Calculated properties

ordered GeSe₀.₂₅S₀.₇₅ (P1̄), Cr in an interstitial position, ordered alloy by DD-RSH-CAM (remark: this charge state isn't settled) → nearest-neighbour distance dNN of Cr (neighbour: S), charge +2 2.38 Å, nearest-neighbour distance dNN of Cr (neighbour: S), charge +1 2.33 Å, nearest-neighbour distance dNN of Cr (neighbour: S), charge 0 2.31 Å, nearest-neighbour distance dNN of Cr (neighbour: S), charge -1 2.31 Å